DFT results

When Hg2PdZn [Pmm2, orthorhombic] (-3% (001) biaxial strain) is calculated with PBE, the density of states within about 0.2 eV of the Fermi level is 0.338 states/eV per atom. We ran PBEsol on SnBiSbSe4 [R3m] (+2% uniaxial strain along [0001], other dimensions held) and found that its density of states within about 0.2 eV of the Fermi level is 0.322 states/eV per atom, its energy relative to the unstrained cell is 1.953 meV/atom and its uniaxial stress, positive in tension is 1.173 GPa. When AgBi2CuNi4 [Pm, monoclinic] is calculated with PBEsol, the density of states within about 0.2 eV of the Fermi level is 0.751 states/eV per atom. We ran PBE+D4 on AgAl2Cu [Pmm2, orthorhombic] (+4.5% uniaxial deformation along [001]) and found that its density of states within about 0.2 eV of the Fermi level is 0.259 states/eV per atom, its mean Fermi velocity is 8.444 10⁵ m/s, its energy relative to the unstrained cell is 7.379 meV/atom and its uniaxial stress, positive in tension is 3.315 GPa. When Hg2AsF [P-6m2] is calculated with PBE, the density of states within about 0.2 eV of the Fermi level is 0.243 states/eV per atom. When HfN3TiZr [Imm2, orthorhombic] (+1.5% (001) biaxial strain) is calculated with PBEsol, the density of states within about 0.2 eV of the Fermi level is 0.386 states/eV per atom, the energy relative to the unstrained cell is 7.926 meV/atom and the mean in-plane stress, positive in tension is 7.832 GPa. We ran PBE on a sheet of NbOS (+2.4% biaxial strain in its plane) and found that its density of states within about 0.2 eV of the Fermi level is 1.191 states/eV per atom, its energy relative to the unstrained cell is 19.05 meV/atom and its mean in-plane stress, positive in tension is 4.366 N/m. We ran LDA on I2P2SiTi [Pm, monoclinic] and found that its density of states within about 0.2 eV of the Fermi level is 0.305 states/eV per atom. We ran PBE+D3(BJ) on BiInSb2Te6 [Cm, monoclinic] (-1% uniaxial deformation along [010]) (remark: doubtful) and found that its density of states within about 0.2 eV of the Fermi level is 0.082 states/eV per atom. When AuPdSn8 [C222, orthorhombic] is calculated with TPSS, the density of states within about 0.2 eV of the Fermi level is 0.437 states/eV per atom. We ran PBE on a 2D sheet of Hf2SSe2Te (under an in-plane biaxial strain of -0.8%) (remark: doubtful) and found that its density of states within about 0.2 eV of the Fermi level is 0.125 states/eV per atom. We ran PBE on TaNb3N4 [C2/m] and found that its density of states within about 0.2 eV of the Fermi level is 0.404 states/eV per atom. When HfZrVS6 [P3m1] (on the lattice of HfZrVSe6) is calculated with PBEsol, the density of states within about 0.2 eV of the Fermi level is 0.366 states/eV per atom, the spin polarisation near the Fermi level is 90.55 % and the largest spin moment on one atom is 1.352 μB. We ran LDA on famatinite Cu3SbS4 [I-42m] (remark: doubtful) and found that its density of states within about 0.2 eV of the Fermi level is 0.203 states/eV per atom. We ran PBEsol on N2NbTi [P4/mmm, tetragonal] (biaxially strained by +2% in the (100) plane, cell otherwise fixed) and found that its density of states within about 0.2 eV of the Fermi level is 0.467 states/eV per atom, its mean Fermi velocity is 7.723 10⁵ m/s, its energy relative to the unstrained cell is 16.55 meV/atom and its mean in-plane stress, positive in tension is 13.71 GPa. When MnP-type iron(III) phosphide [Pnma, orthorhombic] (+1% (010) biaxial strain) is calculated with WC (remark: doubtful), the density of states within about 0.2 eV of the Fermi level is 0.225 states/eV per atom. We ran r²SCAN on NNb2OP [P2/m, monoclinic] (keeping the V2NPO lattice) and found that its density of states within about 0.2 eV of the Fermi level is 0.425 states/eV per atom. When As2Sn3 [Pn-3m, cubic] (under 0.5 GPa pressure) is calculated with PBEsol (remark: doubtful: the k-mesh, or the interpolation on it, may be too coarse), the density of states within about 0.2 eV of the Fermi level is 0.280 states/eV per atom. We ran PBEsol on Li2InPb [Fm-3m] (+3% biaxial strain in the (001) plane) (remark: doubtful: the k-mesh, or the interpolation on it, may be too coarse) and found that its density of states within about 0.2 eV of the Fermi level is 0.369 states/eV per atom and its mean Fermi velocity is 10.22 10⁵ m/s. When Bi2Ga2InP [I-4m2, tetragonal] (-1.5% (001) biaxial strain) is calculated with PBEsol (remark: doubtful: the average over energy may be far from the value at the Fermi level itself, and can even change the other way), the density of states within about 0.2 eV of the Fermi level is 0.170 states/eV per atom. We ran optB86b-vdW on C3Ge5 [P3m1, trigonal] (under 4 GPa pressure) and found that its density of states within about 0.2 eV of the Fermi level is 0.324 states/eV per atom. When InO3V [R3c, rhombohedral] (-3.6% uniaxial deformation along [0001]) is calculated with WC, the density of states within about 0.2 eV of the Fermi level is 0.579 states/eV per atom, the spin polarisation near the Fermi level is 94.08 % and the largest spin moment on one atom is 1.574 μB. We ran PBE on CoCs2I6Mn [P-3m1, trigonal] and found that its density of states within about 0.2 eV of the Fermi level is 0.633 states/eV per atom, its spin polarisation near the Fermi level is 98.71 % and its largest spin moment on one atom is 4.253 μB. We ran PBEsol on Ge4PdPt3 [Pm, monoclinic] (keeping the Ni3PdGe4 lattice) and found that its density of states within about 0.2 eV of the Fermi level is 0.230 states/eV per atom. When AgGaMgPt [F-43m, cubic] (under 4 GPa pressure) is calculated with TPSS, the density of states within about 0.2 eV of the Fermi level is 0.307 states/eV per atom and the mean Fermi velocity is 10.58 10⁵ m/s. When NbReSe2Te2 [P2/m, monoclinic] is calculated with PBE, the density of states within about 0.2 eV of the Fermi level is 0.423 states/eV per atom. We ran PW91 on Ge4PtSe2Te3 [Cm, monoclinic] and found that its density of states within about 0.2 eV of the Fermi level is 0.586 states/eV per atom. When Co2Pd [Immm, orthorhombic] is calculated with vdW-DF2 (remark: doubtful: it relaxed to a cell whose proportions differ from the given one's by over 8%), the density of states within about 0.2 eV of the Fermi level is 1.227 states/eV per atom, the mean Fermi velocity is 2.560 10⁵ m/s, the spin polarisation near the Fermi level is -77.47 % and the largest spin moment on one atom is 1.872 μB. When Mo2Nb [Fmmm, orthorhombic] is calculated with LDA, the density of states within about 0.2 eV of the Fermi level is 0.554 states/eV per atom and the mean Fermi velocity is 7.577 10⁵ m/s. When NaCl-type tungsten mononitride is calculated with r²SCAN, the density of states within about 0.2 eV of the Fermi level is 0.654 states/eV per atom. We ran PBE+D3(BJ) on In3NSb2 [Immm, orthorhombic] (under 4.5 GPa pressure) and found that its density of states within about 0.2 eV of the Fermi level is 0.319 states/eV per atom. When CGe4HfSi4 [R3m, rhombohedral] is calculated with LAK, the density of states within about 0.2 eV of the Fermi level is 0.406 states/eV per atom.